DFT results

Crystal & Case & Theory & Remark & (0/-) charge transition level above the VBM [eV] & (0/-) charge transition level below the CBM [eV] \\
\hline
gallium(III) phosphide & O-on-P substitution complexed with a Zn-on-Ga substitution, N↑ − N↓ equivalent to 0 μB at q = 0 and 1 μB at q = -1 & HISS & one charge is never the lowest (negative U); this method missed its lab check & 2.27 & 0.27 \\